LaTiSb$_{3}$ (Pbcm) by r2SCAN+rVV10 -> band centre from the Fermi level (filled shells, Sb 5s) -9.27 eV, electrons per atom (filled shells, Sb 5p) 3.5, band centre from the Fermi level (filled shells, Sb 5p) -2.63 eV
In4SbTe3 (I4/mmm) by r2SCAN+rVV10 (remark: metallic, and in good metals electrons carry most of the heat) -> bulk over shear modulus 2.26, longitudinal sound speed 3.49 km/s, transverse sound speed 1.84 km/s, mean sound speed 2.06 km/s, Debye temperature 199 K, minimum lattice thermal conductivity 0.42 W/(m K)
Ti$_{5}$Fe$_{4}$Ir (P4/mmm) by r²SCAN -> net spin moment (with spin-orbit coupling) 1.85 μB per formula unit
PbSn2GeTe4 (P2/m) by r2SCAN+rVV10 -> electron mass (at 19° from c) 0.10 m_e, electron mass (at 19° from the normal to the bc plane) 0.16 m_e, electron mass (along b) 0.28 m_e